Simulation summary

1. NiAg2Zn5 (Amm2, no. 38): LDA total magnetic moment per atom 0.0 μ_B/atom
2. Sc6As5S (C2/m): r2SCAN total magnetic moment per atom 0.0 μ_B/atom
3. ZnBeI4 (Pnma): r²SCAN+rVV10 total magnetic moment per atom 0.0 μ_B/atom
4. LiAg2GaAl2O6 (R-3m): r2SCAN total magnetic moment per atom 0.0 μ_B/atom
5. Zr10Pb3B14Bi (P3m1, no. 156): r2SCAN total magnetic moment per atom 0.0 μ_B/atom
6. HgInPSe (Pmn21): r2SCAN total magnetic moment per atom 0.0 μ_B/atom
7. Rb2Ti2Nb5O10 (I4/mmm, no. 139): r2SCAN total magnetic moment per atom 0.0 μ_B/atom
8. CrSnTe2 (R-3m, no. 166): r²SCAN+rVV10 total magnetic moment per atom 1.0 μ_B/atom
9. Bi3In2O2F11 (Pnma, no. 62): r²SCAN+rVV10 total magnetic moment per atom 0.0 μ_B/atom
10. GaAlSeS2 (P3c1, no. 158): r²SCAN+rVV10 total magnetic moment per atom 0.0 μ_B/atom
11. CoGa2 (P4/mmm): r2SCAN total magnetic moment per atom 0.0 μ_B/atom
12. CeIr3Sn2 (P6mm): r2SCAN total magnetic moment per atom 0.0 μ_B/atom
13. Pd9Zn9Si2 (P21/c, no. 14): PBEsol total magnetic moment per atom 0.0 μ_B/atom
14. MnFeCo3Si (P3m1, no. 156): r2SCAN total magnetic moment per atom 1.7 μ_B/atom
15. lanthanum dititanate pyrochlore: r²SCAN+U total magnetic moment per atom 0.0 μ_B/atom
16. Cs3TlW2S8 (Pc, no. 7): r²SCAN+rVV10 total magnetic moment per atom 0.0 μ_B/atom
17. Mo20FeSi42 (Immm): r2SCAN total magnetic moment per atom 0.0 μ_B/atom
18. Na2LiBa4AgTe4F4 (P222, no. 16): r²SCAN+rVV10 total magnetic moment per atom 0.0 μ_B/atom
19. CaHg2Cd2O4(OH)Cl (P63mc, no. 186): HSE06+D3 total magnetic moment per atom 0.0 μ_B/atom
20. CaSn3 (Pm-3m, no. 221): PBEsol total magnetic moment per atom 0.0 μ_B/atom
21. Sc2TaSn2N2 (P-6m2, no. 187): r2SCAN total magnetic moment per atom 0.0 μ_B/atom
22. Hf8HgZn2C6Bi (P21/m, no. 11): r2SCAN total magnetic moment per atom 0.0 μ_B/atom
23. HgGe7V16O48 (P-1, no. 2): r²SCAN+U (remark: the magnetic order is undecided) total magnetic moment per atom 0.2 μ_B/atom
24. perovskite calcium hafnium sulfide: r²SCAN+rVV10 total magnetic moment per atom 0.0 μ_B/atom